1. Zr6ON2 (space group Pnnm): r2SCAN elongation of the Wulff shape 1.12, Wulff shape flatness 1.04, fraction of the Wulff shape covered by the predominant {hkl} family 25 %, weighted surface energy of the Wulff shape 1.91 J m-2, formation energy of a 5 nm nanoparticle -1.306 eV per atom, Wadell sphericity of the Wulff polyhedron 0.96
2. Pd₂Cu₃ (space group R-3m): r2SCAN net magnetic moment μ 0.00 Bohr magnetons per atom